Simulation summary

An In atom (with a share of the trapped electrons; neighbours O at 2.13, 2.20, 2.29 and 2.33 Å; nearest metal Zn at 2.66 Å; 1.62 Å from the defect) at an O vacancy (charge 0; the missing O was bonded to 1 In, 2 Ga and 1 Zn; nearest metals In at 1.6 Å, Zn at 2.0 Å, Ga at 2.3 Å, Ga at 2.5 Å and Ga at 2.8 Å) in amorphous InGaZnO4 was studied in HSE06 ΔSCF on r2SCAN geometries (remark: not checked against measurements; a learned potential made the glass), where its In 3d BE shift vs. mean In BE of the defect-free film equals -0.71 eV.

a-InGaZnO (In:Ga:Zn = 4:1:1) with one O atom replaced by N (at an O site with original In–O bond lengths of 2.08, 2.12 and 2.13 Å) was studied in HSE06 (remark: a learned potential made the glass; not checked against measurements, and a related check on crystals missed; the RPA puts such levels lower in energy; one site in one model), where its transition level (+/-) below E_c equals 0.09 eV.